DFT (r2SCAN) predicts that Ta-site K in amorphous Ta₅₀N₃₂O₁₈ (averaged over sites) (remark: a learned potential made the glass) has a q_Bader(K) of 0.62 e, a V_Bader(K) of 12.8 Å3, a magnetic moment on K of 0 Bohr magnetons and a distance from K to its nearest neighbor of 2.36 angstrom.
DFT (PBEsol) predicts that (Y, Ta):HfO₂, antipolar orthorhombic Pbca, Y/(all cations) = 6.25%, Ta/(all cations) = 6.25% (epitaxial constraint: polar phase (001), biaxial strain 0%, orientation of lowest energy for this phase, 1 SQS, Hf₂₈Y₂Ta₂O₆₄) (remark: not checked against measurements) has a shortest lattice parameter of the pseudocubic cell of 5.007 angstrom, a length of the middle pseudocubic axis of 5.029 angstrom and a maximum pseudocubic lattice parameter of 5.235 angstrom.
r2SCAN with semicore states gives an O atom (bonded to 1 Ga and 2 Zn at 1.83 to 1.98 Å) in amorphous In-Ga-Zn oxide (In:Ga:Zn = 2:3:1) (defect-free, quenched sample 8) (remark: such values missed their lab check; a learned potential made the glass) an electric quadrupole coupling constant C_Q of the O-17 nucleus of 3.66 MHz.
r2SCAN on r2SCAN+rVV10 geometries predicts that an O atom (bonded to C) of intact adsorbed CoCp(CO)2 on fluorinated (1̄11) facet of m-HfO₂ (θ_F = 18.3 nm⁻²) (θ = 0.76 nm⁻²) (remark: the surface is metastable, as it has a lower form; a bond of the surface opens) has a Bader charge on O in the ground state of -1.13 e, a Bader atomic charge q(O) in the core-hole final state, hole charge counted of -0.66 e and a core-hole-induced increase in the adsorbate's Bader electron count (overestimates CT) of 0.07.
DFT (r2SCAN) gives an O atom (bonded to 1 In and 2 Ga; 2.35 Å from the defect) at an O vacancy holding one H (charge -1; as H on metal; the missing O was bonded to 1 In, 1 Ga and 2 Zn; nearest metals Ga at 1.8 Å, Zn at 2.1 Å, In at 2.4 Å, Zn at 2.7 Å and Ga at 3.2 Å) in amorphous indium gallium zinc oxide with an atomic ratio of In:Ga:Zn = 3:2:1 (remark: such values missed their lab check; a learned potential made the glass; it may ionize in a larger cell; metals trap two of the electrons, and in HSE06 such forms are almost never as stable as charge +1) an electric quadrupole coupling constant C_Q of the O-17 nucleus of -4.96 MHz and an EFG asymmetry parameter η of 0.84.
r2SCAN+rVV10 gives the band of the O-H stretch of weakly hydrogen-bonded OH bonded to Si (the higher in wavenumber of 2 such; 3 modes per cell) at the reacting site before the step O-H* + HfCp2Cl2 → O-Hf(C5H5)2Cl* + HCl on α-cristobalite SiO₂(101) with a single-silanol density of 4.9 nm⁻² (1.6 nm² per periodic cell) (remark: such values missed their lab check in r2SCAN+rVV10) a harmonic vibrational frequency (intensity-weighted average) of 3773 cm^-1 and a harmonic frequency with H replaced by D of 2747 cm^-1.
r2SCAN+rVV10 predicts that the reaction WCl5 → WCl4* + Cl* (dissociative adsorption) on bare Pd(111) (1.05 nm² cell) (remark: not checked against measurements; its electronic state is in doubt; r2SCAN+rVV10's magnetism here may be an artefact) has an adsorption energy before reaction (negative if bound) of -3.61 eV and an energy of reaction, from isolated reactants to product of -3.46 eV.
rev-vdW-DF2 predicts that the reaction Ru(dmbd)(CO)3* → Ru(dmbd)(CO)2* + CO* on Al-terminated RuAl(100) precovered with 16.1 H per nm² (1.61 nm² cell, dmbd: 2,3-dimethylbutadiene) (remark: the barrier may be too high, as the path starts above the reactants' lowest state; the saddle has no imaginary mode on a rigid slab) has a r(Ru···C) of the scissile bond in the transition structure of 2.85 angstrom, a net charge on the adsorbate at the saddle point (Bader partitioning) of -2.36 e and a ZPVE correction to the forward barrier height of -0.04 eV.
DD-r2SCAN predicts that the Mg_In–P_In center in zincblende InP (ground-state configuration in each charge state) has a minimum eigenvalue of the elastic dipole tensor P(q = -1), electron chemical potential at the VBM (positive for a defect that expands the host) of -9.9 eV, an elastic dipole tensor, middle principal component, q = -1, EF at VBM, positive if the defect expands the lattice of -9.4 eV and a maximum eigenvalue of the elastic dipole tensor Pij for q = -1 and EF = E_VBM (positive = expansive) of 0.1 eV.
DFT (r2SCAN) predicts that a Ga atom (bonded to 4 O; to 5 O without the defect; 3.93 Å from the defect) at an O vacancy (charge +2; the missing O was bonded to 2 In and 1 Ga; nearest metals Ga at 1.9 Å, In at 2.5 Å, In at 2.8 Å, In at 3.2 Å and In at 3.6 Å) in amorphous ternary oxide containing indium and gallium in a mole ratio of 2 to 1 (remark: such values missed their lab check; a learned potential made the glass; includes a lasting rearrangement of the glass) has a ⁷¹Ga C_Q of -14.0 MHz and an EFG asymmetry parameter η of 0.54.
r2SCAN with HSE06 band edges predicts that interstitial Ru in InAl3P4 [P-43m] (an ordered alloy) (remark: a lower state may be missing; less sure for a partly filled d or f shell; the host's gap may be too narrow) has a charge-state transition level (+/2+) referenced to the VBM of 0.81 eV, a charge-state transition level (+/2+) under the CBM of 1.59 eV, a charge-state transition level (0/+) referenced to the VBM of 1.28 eV and a charge-state transition level (0/+) under the CBM of 1.12 eV.
ωB97M-V//r2SCAN+rVV10 predicts that SiH3(NMe2) adsorbed on AlN(0001), with OH on three in four of the top Al atoms and H2O on the rest (coverage 1.00 per nm², reacted: SiC2H10N (with H from the surface, unbound)) (remark: not checked against measurements; the slab has an unscreened polarization field; the surface is metastable, as it has a lower form; other products may be lower) has an E_ads for reactive adsorption from the gas phase (negative if exothermic) of -0.66 eV.
PBEsol on rescaled r2SCAN geometries gives a free-standing 0.64 nm thick (111) film of Nb₃Al [Pm3̄n] (9-layer slab, Al-terminated on both sides) an electronic density of states at the Fermi energy, N(EF) of 0.984 states/(eV atom).
DD-RSH-CAM predicts that a Re_Al center in zincblende AlP (remark: spin-orbit coupling matters here, and is left out; less sure for a partly filled d or f shell; a charge may not be stable) has a charge-state transition level (-/0) referenced to the VBM of 2.38 eV and a charge-state transition level (-/0) under the CBM of 0.11 eV.
DFT (PBEsol) predicts that a Znᵢ center in CaF₂ [Fm3̄m] (in the lowest-energy configuration along its migration path) (remark: a rival form or path lies close; not checked against measurements) has a relaxation volume (charge state +2, electron reservoir at the VBM) of 16.8 Å3 and a relaxation volume at charge +2, Fermi level at the bottom of the conduction band of 38.4 Å3.
DFT (r2SCAN) gives a Zn atom (bonded to 5 O; 3.74 Å from the defect) at interstitial H (charge -1; as a hydroxyl; nearest metals Ga at 2.5 Å, Zn at 2.5 Å, Zn at 2.6 Å, Ga at 2.7 Å and In at 2.9 Å) in amorphous indium gallium zinc oxide with an atomic ratio of In:Ga:Zn = 1:3:2 (remark: not checked against measurements; a learned potential made the glass; metals trap two of the electrons, and in HSE06 such forms are almost never as stable as charge +1; includes a lasting rearrangement of the glass; without the cell's charged background, about 0.2 eV higher per unit of positive charge; with the core hole its sign may differ) an initial-state Zn 1s core-level shift (CLS) from the mean Zn binding energy in the defect-free film of 0.01 eV and a Zn 1s binding energy shift in the initial-state approximation, relative to the same atom without the defect of -0.06 eV.